Simulation summary

PBEsol gives Cs2PtHgBr6 (I4/mmm) a frequency of the lowest Γ-point optical mode (negative values denote imaginary frequencies) of 21.39 1/cm.
HISS gives Ga substituting for Cu in a sheet of Cu2CrSe4 (1 in 8) (remark: doubtful) a CBM depth below vacuum of 5.58 eV.
rMS-RPBEl predicts that the (010) VTi3O8 surface (Immm) (slab thickness = 9.7 Å) has a CBM depth below vacuum of 5.81 eV.
PBEsol predicts that the point defect Al_Ge in In3PdCa3Ge2 (P31m) (1-in-6 replacement) has a density of states N(E) averaged over approximately E_F ± 0.4 eV of 0.395 states/eV per atom.
r2SCAN gives the (11-20) NiLaSi2 surface (R-3m) (slab thickness = 5.9 Å) a calculated band gap of 0.00 eV.
r2SCAN gives PdNi3GeSi (P3m1) a density of states N(E) averaged over approximately E_F ± 0.4 eV of 0.483 states/eV per atom.
MACE-MPA-0 (machine-learned potential) gives Co8V (I4/mmm) an arithmetic mean of the Voigt and Reuss shear moduli of 105.6 GPa, a VRH-averaged elastic modulus E of 271.9 GPa, an elastic constant C11 of 382.8 GPa, an elastic constant C12 of 92.79 GPa, an elastic constant C13 of 166.7 GPa and an elastic constant C33 of 303.7 GPa.
HSE06+D3(BJ) gives the point defect Sc_Zr in PtSn2Zr2S10 (P-3m1) (1-in-6 replacement) (remark: doubtful: it includes the strain energy of another functional's geometry) a substitutional energy of 0.57 eV.
PBEsol gives LuLiTe2 (P-3m1) a mean atomic volume of 26.4 Å³/atom.
HISS gives the (101) ZnRh4Hf5 surface (P4/mmm) (slab thickness = 12.9 Å) a calculated band gap of 0.00 eV.
PBEsol gives UVC2 (Pnma) a density of states N(E) averaged over approximately E_F ± 0.4 eV of 0.953 states/eV per atom.
r2SCAN predicts that the (100) NbSr2O4 surface (I4/mmm) (slab thickness = 6.0 Å) has a mean distance to the closest neighbouring atom of 2.118 Å, a distance between the top and bottom atomic planes of the slab of 4.055 Å and a shortest interatomic distance of 1.940 Å.
r2SCAN gives ordered LaZnSi0.25Ge0.75 (Imm2) an incompressibility of 78 GPa.
r2SCAN+D3(BJ)-ATM predicts that the (100) ordered AgIn0.5Ga0.5Te2 surface (I-42m) (slab thickness = 15.7 Å) has a CBM depth below vacuum of 4.05 eV.
SOGGA gives SnY2C (R-3m) (remark: doubtful: it includes the strain energy of another functional's geometry) an E_f of -0.58 eV per atom.
PBEsol predicts that PdNi4Cu4 (I4/mmm) has an isotropic aggregate V_S of 2.747 km/s and a Debye characteristic temperature from elastic data of 409.1 K.
HSE06 gives Co substituting for Ni in MgTiNi2Sb2 (I-42d) (1 in 8) (remark: doubtful: it includes the strain energy of another functional's geometry) a substitutional energy of 1.06 eV.
MACE-MPA-0 (machine-learned potential) predicts that Mo3TaW5 (Imm2) has an E_f of -0.06 eV per atom.
r2SCAN predicts that the point defect Pb_Pt in A15 PtV3 (1-in-8 replacement) has an a-axis lattice constant of 4.810 Å, a mean distance between the dopant and its 12 nearest neighbours of 2.762 Å and a relative change in mean atomic volume of 1.660 %.
PBEsol+DMFT predicts that the point defect Ti_W (next to 4 Ag, 4 Al and 4 Cu) in Al3CuAg2W2 (P4mm) (1-in-8 replacement) has a largest long-lived d-shell local moment in the paramagnetic state of 0.468 μB and a maximum equal-time d-shell moment of 1.737 μB.
PBEsol gives a (001)-oriented slab of AgHfSc (~12 Å slab cut parallel to {001} of the tetragonal parent structure, with Li occupying the outermost Sc sites) a calculated band gap of 0.00 eV.
LDA gives the point defect Nb_Si (site 2 of 5) in 15R-SiC (R3m) (1-in-20 replacement) (remark: doubtful: the moment doesn't fit the electron count, so bands are partly filled on this k-mesh) a net spin magnetization integrated over the cell of 0.706 μB and a maximum local spin moment of 0.434 μB.
HSE12s predicts that a 2D form of UB2O6 (C2/c) (2-layer stack) has a calculated band gap of 5.51 eV.
r2SCAN predicts that the point defect V_La⁰ in LaSrAsS (R3m) (supercell size: 28 atoms) has a net spin magnetization integrated over the cell of 2.994 μB and a maximum local spin moment of 0.317 μB.
PET-OMat-S (machine-learned potential) gives the (11-20) AgV3S6 surface (R-3) (slab thickness = 5.5 Å) (remark: doubtful: the cells may differ in a second way, such as a distortion that only some of them made, so their differences needn't come from the stated change) a surface energy per unit area of 0.26 J/m2.
LAK gives a neutral Pb vacancy (site 1 of 2) in Pb6Se5Te (C2/m) (36-atom cell, from the pure elements) (remark: doubtful: it includes the strain energy of another functional's geometry) an E_f of 2.23 eV.
HSE06 predicts that RbPdF6 (R-3m) (remark: doubtful: the cells may be in different spin or electronic states, so their differences needn't come from the stated change) has a density of states N(E) averaged over approximately E_F ± 0.2 eV of 0.737 states/eV per atom.
PBEsol predicts that the (100) AlCu3Ni4 surface (I4/mmm) (slab thickness = 7.2 Å) has a surface energy per unit area of 2.26 J/m2.
rVV10 gives Te substituting for Se in TiNbSe (P4/nmm) (1 in 8) a density of states N(E) averaged over approximately E_F ± 0.4 eV of 0.700 states/eV per atom.
r2SCAN+rVV10 gives a 2D form of Sn4TiSe10 an ionization potential of 6.06 eV.
PBEsol+DMFT gives Ni3PdSe6 (R3) a largest long-lived d-shell local moment in the paramagnetic state of 0.135 μB and a maximum equal-time d-shell moment of 1.089 μB.
PBEsol gives the point defect In_Sn in SnPbO3 (R-3c) (1-in-6 replacement) a net spin magnetization integrated over the cell of 1 μB and a maximum local spin moment of 0.114 μB.